{"formula": "inverse Heusler Fe2RhSi", "xc": "DFT (r2SCAN)", "elastic tensor component C11 [GPa]": 277, "elastic tensor component C12 [GPa]": 197, "elastic tensor component C44 [GPa]": 119}
{"formula": "Nb2 Pd1 S2 Se4", "sg": "C2/m", "xc": "r²SCAN+rVV10", "elastic tensor component C46 [GPa]": -1.6}
{"formula": "CrV2S4", "sg": "C2/m", "xc": "DFT (r2SCAN)", "elastic tensor component C11 [GPa]": 165, "elastic tensor component C12 [GPa]": 43.6, "elastic tensor component C13 [GPa]": 41.1, "elastic tensor component C22 [GPa]": 148, "elastic tensor component C23 [GPa]": 50.0, "elastic tensor component C33 [GPa]": 173}
{"formula": "Ba1 Ga2 In1 Zn1", "sg": "Imm2", "xc": "DFT (r2SCAN)", "elastic tensor component C44 [GPa]": 40.4, "elastic tensor component C55 [GPa]": 38.8, "elastic tensor component C66 [GPa]": 33.5}
{"formula": "Mg1 Pd7 Sb2", "sg": "I4/mmm", "xc": "DFT (r2SCAN)", "elastic tensor component C11 [GPa]": 166, "elastic tensor component C12 [GPa]": 117, "elastic tensor component C13 [GPa]": 121, "elastic tensor component C33 [GPa]": 176, "elastic tensor component C44 [GPa]": 58.9, "elastic tensor component C66 [GPa]": 61.5}
{"formula": "Ca1 Hf1 O7 Si2", "sg": "C2", "xc": "DFT (r2SCAN)", "elastic tensor component C46 [GPa]": 23.7}
{"formula": "Mn1 Mo1 Si1", "sg": "P-62m", "xc": "DFT (r2SCAN)", "elastic tensor component C11 [GPa]": 326, "elastic tensor component C12 [GPa]": 100, "elastic tensor component C13 [GPa]": 136, "elastic tensor component C33 [GPa]": 269, "elastic tensor component C44 [GPa]": 141}
{"formula": "F16 Sn6 Ti1", "sg": "C2/c", "xc": "r²SCAN+rVV10", "elastic tensor component C46 [GPa]": -0.9}